gaseous tris(methylcyclopentadienyl)yttrium (Y(MeCp)3), Y atom (bonded to 15 C), isolated molecule
functional: RPBE ΔSCF on r2SCAN+rVV10 geometries
remark: its lab check passed, but lacked some of these elements; less sure for a transition metal in a compound
core-level Y 3d5/2 binding-energy shift (relative to Y bonded to 15 C in gaseous YCp3): -0.30 eV

hydroxylated bixbyite Y$_2$O$_3$(111) surface with 3.1 bridging OH groups per nm², surface Y atom (bonded to 5 O, and to C of the adsorbate; 1.3 Å below the adsorbate-free surface's top heavy atom) beside the adsorbed product of the step OH* + aniline → NHPh* + H2O, adsorbate coverage of 0.52 per nm²
functional: r2SCAN ΔSCF on r2SCAN+rVV10 geometries
remark: its lab check passed, but had no case like this; the product may have lower forms; less sure for a transition metal in a compound
ΔBE(Y 3d5/2) vs. the substrate peak: 0.17 eV
ΔBE_initial(Y 3d5/2) vs. substrate peak: 0.19 eV
screening component of the substrate-referenced yttrium 3d5/2 binding-energy shift: -0.02 eV

α-cristobalite SiO$_2$(101) with 4.9 Q³ silanols/nm², Y atom (bonded to 15 C, and to O of the surface) of intact adsorbed YCp3, adsorbate coverage of 0.61 per nm²
functional: HSE06 ΔSCF on r2SCAN+rVV10 geometries
remark: not checked against measurements; less sure for a transition metal in a compound
core-level Y 3d5/2 binding-energy shift (relative to Y bonded to 15 C in gaseous YCp3): -0.51 eV